When Pb<sub>2</sub>CoO<sub>2</sub>Cl<sub>2</sub> in I4/mmm is calculated with r2SCAN+rVV10, the V/N is 18 Å³ per atom.